Computed values

- GaAuSe$_{2}$ (P4$_{2}$/m, No. 84): PBEsol formation energy -0.31 eV per atom
- ordered SbGaSe$_{1.5}$Te$_{1.5}$ (P2/m, No. 10): r2SCAN+D3(BJ) formation energy -0.23 eV per atom
- CoPbBaGe$_{2}$ (I4mm, No. 107): HSE06 formation energy -0.12 eV per atom
- Li$_{8}$Mn$_{3}$Hf (P3m1, No. 156): r2SCAN (remark: not the ground state) formation energy 0.27 eV per atom
- Ta$_{2}$P (Pnma, No. 62): PET-OMat-S (machine-learned potential) formation energy -0.68 eV per atom
- W$_{2}$AlTlO$_{8}$ (P$\bar{3}$m1, No. 164): PBEsol formation energy -2.21 eV per atom
- D0a AlCu$_{3}$: r2SCAN formation energy -0.20 eV per atom; vs expt.: AlCu3 (phase not stated): formation enthalpy -16.8 kcal/mol, or -0.182 eV/atom (298 K)
- Na2Zn2AsP (P-4m2): r2SCAN formation energy -0.37 eV per atom
- AgGdOSe (P4/nmm, No. 129): MACE-MPA-0 (machine-learned potential) formation energy -1.99 eV per atom
- FeBi$_{2}$TiO$_{6}$ (R3, No. 146): PBEsol formation energy -1.73 eV per atom
- In2AlBSb4 (Amm2): PET-MAD-S 1.6 (machine-learned potential) formation energy 0.06 eV per atom
- Sn$_{2}$InNi$_{2}$ (P3m1, No. 156): PET-OMat-S (machine-learned potential) formation energy -0.10 eV per atom
- MoZrTi$_{2}$C$_{4}$ (C2/m, No. 12): PET-OMat-S (machine-learned potential) formation energy -0.66 eV per atom
- ScTl3C3 (P63/mmc): HSE06 formation energy 1.07 eV per atom
- Nb$_{2}$ScYSi$_{2}$ (Ima2, No. 46): PBEsol formation energy -0.67 eV per atom
- Mn3Pd4 (C2/m): BEEF-vdW (remark: not the ground state) formation energy -0.16 eV per atom